Simulation summary

At the DFT-r2SCAN level, the (021) surface of PdRuO4 in Cmmm shows a work function Φ of 6.19 eV. At the DFT-r2SCAN level, the (0001) surface of Ir3Ga in P63/mmc shows a surface energy γ of 1.98 J/m^2. At the r²SCAN+rVV10 level, Ca9(OH)16Te·H2O in Cm, No. 8 shows a net spin moment of 0.00 μB per atom. At the DFT-r2SCAN level, a neutral O vacancy in LiScTi2O6 in R3 (O-rich) shows a formation enthalpy of 6.07 eV. At the DFT-r2SCAN level, La4KAsTe4 in R-3m, No. 166 shows a net spin moment of 0.00 μB per atom. According to DFT-r2SCAN, Ti8Na2Cs3O18 in C2/m, No. 12 has a shear modulus of 26 GPa and a Young's modulus of 68 GPa. At the r²SCANh level, Na2ZnNiO4 in P2/c shows a calculated min. direct gap of 2.30 eV, a crystallographic density D_x of 4.90 g/cm³ and a ΔE vs. competing phases of -12 meV atom⁻¹. According to DFT-HSE06, NbRhO4 in I41md, No. 109 has a calculated VBM–CBM gap of 2.52 eV. According to rev-vdW-DF2, SnGa6O10F2 in Cm, No. 8 has a volume per atom of 11.4 Å³/atom. According to r²SCAN with spin-orbit coupling, Nb3VO6(SO4)4 in P1 has a r2SCAN spin splitting at the valence band maximum of 4 meV, a r2SCAN Rashba coefficient α_R at the valence band maximum of 0.05 eV Å, a conduction-band-edge spin splitting calculated with r²SCAN of 0.000 meV, a CBM Rashba splitting parameter calculated with r²SCAN of 0.02 eV Å and a ΔE_valley (VBM, r2SCAN) of 0.000 meV. According to DFT-r2SCAN, the Zr2Hf5Ca3N10 (0001) surface in R-3m, No. 166 has a surface energy γ of 1.73 J/m^2. According to r²SCAN+rVV10, AlTbCaTe4 in Pnma, No. 62 (remark: 4f moments left out) has a net spin moment of 0.00 μB per atom.